Simulation summary

Within HSE06 ΔSCF on r2SCAN+rVV10 geometries, a surface O atom (bonded to Si, and to Si of the adsorbate; 0.1 Å above the adsorbate-free surface's top heavy atom) beside the adsorbed product of the step O-SiH(NMe2)2* → O-SiH2(NMe2)* + MeN=CH2 (earlier: SiH(NMe2)3 binds at O-H and loses NMe2 as HNMe2) on (101)-oriented α-cristobalite SiO2 with a single-silanol surface concentration of 4.9 × 10¹⁴ cm⁻² (coverage 0.61 per nm²) (remark: its lab check passed, but had no case like this; the product may have lower forms) is found to have a core-level O 1s binding energy (from the vacuum level of the adsorbate-free surface, calibrated to one measured line) of 537.99 eV and a core-level O 1s binding-energy shift (relative to the substrate's own line) of 0.04 eV.